- NaBiZr₂O₆ (Imm2): r2SCAN density 6.303 g/cm³, mean nearest-neighbor separation 2.128 angstrom, lattice parameter along the a axis 5.810 angstrom, unit-cell parameter b 7.992 angstrom, c 5.792 angstrom, mean Zr-site bond distance (CN = 6) 2.104 angstrom
- Mo₂Nb₃N₅ (P6̄m2): PBEsol bulk modulus B 353 GPa
- HfSn2 (I4/mmm): BEEF-vdW average DOS within approximately ±0.2 eV of the Fermi level 0.885 states/eV per atom, mean Fermi speed 5.054 10⁵ m/s, free-carrier plasma energy averaged over all directions 5.817 eV, Drude ħω_p (ab-plane component) 5.879 eV, bare c-axis plasma frequency ω_p,c 5.693 eV, mean ρ_0 × λ over crystal directions 9.598 10⁻¹⁶ Ω m²
- VRu₃O₈ (Immm): PET-OMat-S (machine-learned potential) (remark: without LO-TO splitting) highest-frequency Γ mode without LO–TO splitting 766 cm⁻¹